DFT results

formula & case & method & remark & energy gain per atom on clustering of isolated adatoms (positive if clustering is favourable) [eV] & energy required to detach a single atom from the cluster onto the bare surface as an isolated adatom [eV] & E$_{form}$ per atom (vs. bulk metal) [eV] & E$_b$/n relative to isolated gas-phase atoms (positive = bound) [eV] \\
\hline
3-atom Mo cluster on TiN(111), with a full layer of O in the places of the next N, and H on one O in three & lowest form found, unreacted with the surface & PBEsol & the same calculation in r2SCAN+rVV10 missed its lab check; rests on an intact structure that is metastable against reacting with the surface; an idealized termination; the flat form isn't level & 1.01 & 1.69 & 3.54 & 3.58 \\